{"formula": "InAl3P4", "sg": "P-43m", "case": "Rh on In's site, an ordered alloy", "xc": "DD-RSH-CAM", "nearest-neighbour Rh–P distance, charge state -1 [Å]": 2.38, "displacement of Rh from the lattice site in charge state -1 [Å]": 0.00, "nearest-neighbour Rh–P distance, charge state -2 [Å]": 2.35, "displacement of Rh from the lattice site in charge state -2 [Å]": 0.18}